First-principles data

Mn₅Sn(PO₄)₆ (No. 1) by r²SCAN+U => P 3p PDOS per atom integrated over occupied states 1.0, centre of gravity of the occupied P 3p states with respect to the top of the valence band -6.22 eV, O 2p PDOS per atom integrated over occupied states 5.1, centre of gravity of the occupied O 2p states with respect to the top of the valence band -4.04 eV
nickel niobium oxide (NiNb₂O₆) (No. 136) by r²SCAN+U => Ni 3d PDOS per atom integrated over occupied states 8.2, centre of gravity of the occupied Ni 3d states with respect to the top of the valence band -2.45 eV, Nb 4d PDOS per atom integrated over occupied states 2.4, centre of gravity of the occupied Nb 4d states with respect to the top of the valence band -4.04 eV, O 2p PDOS per atom integrated over occupied states 4.9, centre of gravity of the occupied O 2p states with respect to the top of the valence band -2.70 eV
MoCrNiRu intermetallic (No. 47) by r²SCAN => Mo 4d PDOS per atom integrated over occupied states 5.2, DOS-weighted average of E − EF over occupied Mo 4d states -3.08 eV, Cr 3d PDOS per atom integrated over occupied states 5.0, DOS-weighted average of E − EF over occupied Cr 3d states -2.16 eV, Ni 3d PDOS per atom integrated over occupied states 8.7, DOS-weighted average of E − EF over occupied Ni 3d states -2.26 eV
MgRh₂Zn₂Ga₂ intermetallic (No. 166) by r²SCAN => Ga 4p PDOS per atom integrated over occupied states 2.7, DOS-weighted average of E − EF over occupied Ga 4p states -3.69 eV
AgMn(IO₃)₄ (No. 2) by r²SCAN+rVV10 => O 2p PDOS per atom integrated over occupied states 4.8, centre of gravity of the occupied O 2p states with respect to the top of the valence band -3.57 eV
Ba₂PtAu intermetallic (No. 38) by r²SCAN => Ba 5p PDOS per atom integrated over occupied states 6.0, DOS-weighted average of E − EF over occupied Ba 5p states -14.10 eV, Pt 5d PDOS per atom integrated over occupied states 9.5, DOS-weighted average of E − EF over occupied Pt 5d states -2.53 eV, Au 5d PDOS per atom integrated over occupied states 9.8, DOS-weighted average of E − EF over occupied Au 5d states -4.82 eV
Ba2Zn3Ga4Sn (P-4m2) by r²SCAN => Ba 5p PDOS per atom integrated over occupied states 5.9, DOS-weighted average of E − EF over occupied Ba 5p states -13.51 eV, Zn 3d PDOS per atom integrated over occupied states 10, DOS-weighted average of E − EF over occupied Zn 3d states -7.38 eV, Ga 4s PDOS per atom integrated over occupied states 1.5, DOS-weighted average of E − EF over occupied Ga 4s states -5.98 eV
KHICl (Pm) by r²SCAN+rVV10 => K 3p PDOS per atom integrated over occupied states 6.0, centre of gravity of the occupied K 3p states with respect to the top of the valence band -12.54 eV, H 1s PDOS per atom integrated over occupied states 0.5, centre of gravity of the occupied H 1s states with respect to the top of the valence band -5.88 eV, I 5p PDOS per atom integrated over occupied states 5.7, centre of gravity of the occupied I 5p states with respect to the top of the valence band -0.57 eV